DFT results

With DFT-r2SCAN, we obtain for a single H trapped at an O vacancy in amorphous In–Zn–O with an In:Zn cation ratio of 1:1 (charge state q = -1, H with one Zn neighbor at 1.58 Å, In neighbors at 2.15 and 2.42 Å and the closest O 2.51 Å away) (remark: a learned potential made the glass; this method's wavenumbers just missed their lab check) a highest hydrogen mode frequency, harmonic of 1631 cm^-1 and a Bader charge of H of -0.46 e.